{"formula": "TaN (tantalum nitride)", "sg": "P-62m, #189", "case": "Br_i defect, Br takes a site of N and pushes that atom out, under 1 bar of Br2, if no compound forms", "xc": "RPBE on rescaled r2SCAN geometries", "remark": "not checked against measurements; the small cell strains the interstitial, raising its energy", "log10 of the bromine solubility (atoms per host atom) at 100 °C": -128.1, "log10 of the bromine solubility (atoms per host atom) at 400 °C": -73.4, "log10 of the bromine solubility (atoms per host atom) at 800 °C": -48.0}